First-principles data

crystal  symmetry  method  formation energy per atom [eV atom⁻¹]  experimental value
TiS  P-6m2  PET-OMAD-S (machine-learned potential)  -1.66  TiS (NiAs type, P63/mmc): formation enthalpy = -271.96 kJ/mol (298 K)
Mg6AlSn  P-6m2  PET-MAD-S 1.6 (machine-learned potential)  -0.06  -
ZnTiSb2  R3m  PET-OMat-S+D3(BJ) (machine-learned potential)  0.03  -
AgCu5I6  Pm  SevenNet-0 (machine-learned potential)  -0.28  -